Computed values

Q: What does optB88-vdW give for Al-site Ge in AlLaO3 (Imma) (25% Ge) (remark: doubtful)?
A: The net magnetic moment of the simulation cell (spin only) is 0.314 μB and the maximum local spin moment is 0.059 μB.

Q: What does GGA-PBEsol give for a neutral Ga vacancy in TaNiGa (F-43m) (24-atom cell)?
A: The net magnetic moment of the simulation cell (spin only) is 1.023 μB and the maximum local spin moment is 0.105 μB.

Q: What does AM05 give for a neutral vacancy on the Cl sublattice in InHgTlCl6 (P312) (27-atom cell)?
A: The net magnetic moment of the simulation cell (spin only) is 1 μB and the maximum local spin moment is 0.513 μB.

Task: estimate the HSE06 hybrid DFT result for a neutral vacancy on the Mn sublattice (site 3 of 5) in quadruple perovskite Mn7BiO12 (Cm) (40-atom cell).
Answer: net magnetic moment of the simulation cell (spin only) 49 μB and maximum local spin moment 3.654 μB